Calculated properties

Compound & Symmetry & Case & Theory & Result & lab value \\
\hline
trigonal ScInWO₆ & P3̄1c & - & PBEsol & bulk modulus 165 GPa & - \\
monoclinic Sb₂O₅ & C2/c & - & r2SCAN+D3(BJ)-ATM & formation energy -1.46 eV per atom & formation enthalpy -971.9 kJ/mol (298 K) \\
tetragonal AlPN₂ & P4̄m2 & - & TPSS & density of states within about 0.2 eV of the Fermi level 0.232 states/eV per atom & - \\
tetragonal Pt₂Si & I4/mmm & +3.6% shear strain between [110] and [001] & optB88-vdW & lowest optical phonon at the zone centre (negative if imaginary) 118.8 cm⁻¹ & - \\